DFT results

* Mg3Cd3S4Te2 (P3m1), I substituting for Te (next to 1 Cd and 3 Mg), 1 in 8: GGA-PBEsol (remark: doubtful) ΔE<sub>sub</sub> 0.20 eV
* AuO (C2/c), neutral O vacancy, 32-atom cell: r²SCAN electronic density of states near the Fermi level (within about 0.4 eV) 0.173 states/eV per atom
* hexagonal ZrAuGa (#186): GGA-PBEsol (remark: without LO-TO splitting) maximum zone-center phonon frequency (no LO-TO splitting) 217 cm^-1
* orthorhombic MnB<sub>4</sub> (#58), (010) facet, 10.7 Å film: GGA-PBEsol (remark: doubtful) net magnetic moment μ 0.07 μB per atom
* Au7Ag3 (P-1), neutral Au vacancy (site 2 of 4), 30-atom cell: r²SCAN+D4 (remark: doubtful) electronic density of states near the Fermi level (within about 0.4 eV) 0.248 states/eV per atom
* Ba2Pd4AuGe3 (P-4m2), neutral Ge vacancy (4-fold site), 30-atom cell, from the pure elements: PET-OMAD-S (machine-learned potential) E<sub>form</sub> 0.85 eV
* hexagonal Mg<sub>4</sub>Pd<sub>2</sub>GaAl (#187), indium atom occupying a palladium lattice site (In<sub>Pd</sub>) (next to 3 Al and 8 Mg), 1 in 8: vdW-DF3-opt2 (remark: doubtful: it includes the strain energy of another functional's geometry) ΔE<sub>sub</sub> 2.20 eV
* tetragonal Hf<sub>2</sub>ZnIn (#123), (110) facet, 8.5 Å film: r²SCAN average nearest-neighbor distance 2.897 Å, slab thickness between the outermost nuclei 6.871 Å, minimum distance between any two atoms 2.822 Å
* trigonal HfTiInN (#164), neutral titanium-on-indium antisite (Ti<sub>In</sub>), 32-atom cell, from the pure elements: r²SCAN E<sub>form</sub> 0.78 eV
* rock-salt InSe (#225), lithium atom occupying an indium lattice site (Li<sub>In</sub>), 1 in 16: r²SCAN+SOC electronic density of states near the Fermi level (within about 0.4 eV) 0.382 states/eV per atom
* tetragonal AgCuSb (#129), arsenic atom occupying an antimony lattice site (As<sub>Sb</sub>), 1 in 8: r²SCAN ΔE<sub>sub</sub> 0.09 eV
* scheelite-type CsTcO4 (I41/a), (001) surface, 13.9 Å film: HSE06 theoretical minimum direct band gap 5.276 eV